First-principles data

Q: What does DFT (r2SCAN) give for an O atom (bonded to 1 In, 1 Ga and 1 Zn; 3.30 Å from the defect) at an O vacancy (charge +2; the missing O was bonded to 1 In, 1 Ga and 2 Zn; nearest metals Zn at 2.2 Å, Zn at 2.4 Å, Ga at 2.5 Å, In at 2.6 Å and Ga at 3.5 Å) in amorphous InGaZnO4 (remark: not checked against measurements; a learned potential made the glass; without the cell's charged background, about 0.2 eV higher per unit of positive charge; with the core hole its sign may differ)?
A: The initial-state contribution to the O 1s binding energy shift from the average over O atoms in the defect-free film is 0.29 eV and the defect-induced initial-state shift in the O 1s binding energy of the same atom is 0.11 eV.

Task: estimate the LC-ωPBE-D3(BJ)/SMD//B3LYP-D4 result for the aqueous cleavage of the B-O bond of BF2-OSi(OH)3 (a cluster model of borosilicate glass) by water (helped by NH3) (3 further explicit waters, etchant at 1 mol/L, associative path) (remark: this method missed its lab check; no saddle was found, so a constrained structure stands in for it; in ωB97M-V/SMD it lies below a neighboring minimum, so is no barrier from that side).
Answer: free energy of activation from the separated reactants to the first transition state at 25 °C (B–O bond formation with 2 hydrogen transfers) 4.7 kJ/mol

Task: estimate the rev-vdW-DF2 result for MoH2Cp2 adsorbed on Mo/Si-terminated tetragonal MoSi2(110).
Answer: shortest adsorbate-to-substrate Mo–Si bond distance 2.46 Å, shortest adsorbate-surface Mo-Mo bond length 3.06 Å, shortest adsorbate-to-substrate C–Mo bond distance 2.51 Å, shortest adsorbate-to-substrate H–Mo bond distance 1.93 Å, max. Mo-C bond length (adsorbate) 2.39 Å and longest C-C bond length in the adsorbate 1.49 Å

Task: estimate the HSE06 on r2SCAN+rVV10 geometries result for indium-doped wurtzite GaN (16.7% of cation sites) ((0001) thin film, 0% epitaxial strain, one Ga40In8N48 SQS supercell, lowest unconstrained path found for ferroelectric switching of 48 f.u.) (remark: not checked against measurements).
Answer: barrier height for polarization switching 111.5 meV per formula unit

Task: estimate the RPBE//rev-vdW-DF2 result for *HCOOH → *HCOO + *H on C2H5*-precovered Ru(10-15), 5.9 C2H5* nm⁻² (supercell area of 1.35 nm²) (remark: the layer rearranges into a higher form than its reference, and a lower one may exist; the layer has a lower arrangement that the search missed; the search may have missed a lower arrangement of the layer; the reactant is unbound in this method, so this means little).
Answer: activation barrier relative to the adsorbed reactant 0.31 eV

Task: estimate the r2SCAN+rVV10 result for the reaction Si-H* + InEt3 → Si-InEt2* + C2H6 (ligand exchange on a hydrogen-ended surface) on Si(100)-(2×1):H (one H per dimer atom) (cell area 1.18 nm²) (remark: not checked against measurements).
Answer: E_ads before reaction (negative = bound) -0.70 eV, final-state energy with the by-product desorbed, referenced to the isolated reactants -1.34 eV, energy of reaction ΔE_r at the most favourable site studied (reactants and products both separated) -1.45 eV, pre-desorption reaction energy E_rxn (vs. separated reactants) -1.69 eV and gaseous product desorption energy 0.36 eV

Task: estimate the r2SCAN molecular dynamics result for a PKA on the N sublattice of boron nitride (BN) (hexagonal BN structure, atom with 3 B neighbours, 192 atoms at 0 K, lattice from r2SCAN+rVV10, recoil direction [1 -0.27 -0.73 -0.74] (64° from a bond), passing 0.7 Å from the B atom 4.0 Å along the path) (remark: not checked against measurements).
Answer: displacement threshold energy E_d for creating a stable defect of any kind 28.4 eV and threshold displacement energy for Frenkel pair formation (not necessarily involving the struck atom) 28.4 eV

Q: What does rev-vdW-DF2 give for a parallel bilayer of GaSe-type InS on ZrSe2 midway between AbC AbbA and AbC BccB stacking (sites lettered from the bottom, anions in capitals, strained to a common lattice) (remark: not checked against measurements; sensitive to the choice of valence shells)?
A: The energy relative to AbC AbbA stacking is 26.92 meV per unit cell and the interlayer distance between facing atomic planes is 3.117 Å.

Task: estimate the PBEsol on HSE06 geometries result for V_N-S_N in hexagonal gallium(III) nitride (charge +1, spin 1/2, about C1 symmetry, nucleus: Ga with 3 N at 1.93 to 1.98 Å, 3.09 Å from the atom with the most spin) (remark: the isotropic part lacks core polarization).
Answer: Fermi contact term for ⁶⁹Ga 728 MHz and ⁶⁹Ga anisotropic hyperfine parameter b (A∥ = a + 2b) 31.9 MHz

Task: estimate the DFT (PBEsol) result for the band of the O-C stretch of CH3 bonded to O (one mode per cell) at the reacting site after the step O-H* + SiMe3(OMe) → O-SiMe2(OMe)* + CH4 on SiO2 (amorphous, surface OH: 4.1 nm⁻²) (1.5 nm² surface cell) (remark: such values missed their lab check in r2SCAN+rVV10; one small patch, and a learned potential made the glass; the product may have lower forms).
Answer: harmonic frequency 1053 cm⁻¹

Q: What does ωB97X-D3(BJ) give for the transition state of the gas-phase reaction Ru(cymene) + C6H5OH → RuH(OC6H5)(cymene) (triplet path; second reactant: a molecular model of a phenolic hydroxyl; surface modeled: an oxidised carbon mask, or a resist; cymene: p-cymene) (remark: another of the model's groups binds in the highest saddle, which may lie too low)?
A: The breaking H–O bond length is 1.45 Å, the H–O Mayer BO (bond being broken) is 0.28, the Ru-H distance (forming bond) is 1.71 Å, the BO_Mayer(Ru–H) of the forming bond is 0.63, the Ru-O distance (forming bond) is 2.59 Å and the BO_Mayer(Ru–O) of the forming bond is 0.19.

Task: estimate the HSE06 on r2SCAN+rVV10 geometries result for ZrO2:(Sr,Mo) in the polar Pca2₁ phase, on 3.12% and 3.12% of cation sites respectively (0 GPa, one Zr30SrMoO64 quasirandom supercell, lowest of the unconstrained ferroelectric switching paths found, 32 formula units) (remark: not checked against measurements).
Answer: barrier height for polarization switching 8.5 meV per formula unit